Calculated properties

Si(111), with one H on each top Si atom, surface Si atom (bonded to 3 Si, and to O of the adsorbate; level with the adsorbate-free surface's top heavy atom) beside reacted CF3COOH (turned into C2H2F3O2 (with H from the slab, on Si)), coverage 0.87 per nm² by PBEsol ΔSCF on r2SCAN+rVV10 geometries (remark: other products may be lower) => Si 2p3/2 binding energy (referenced to the vacuum level of the adsorbate-free surface, calibrated to one measured line) 104.91 eV, silicon 2p3/2 core-electron binding energy shift (ΔCEBE) from the same level in the substrate 0.79 eV